[DFT (LDA)] MoO3 [Pnna], N substituting for O (next to 2 Mo), 1 in 24: net spin moment of the cell = 1 μB, largest spin moment on one atom = 0.760 μB
[LAK] FrPbF3 [R3c], neutral Fr vacancy, 30-atom cell (remark: doubtful: the moment doesn't fit the electron count, so bands are partly filled on this k-mesh): net spin moment of the cell = 0.556 μB, largest spin moment on one atom = 0.088 μB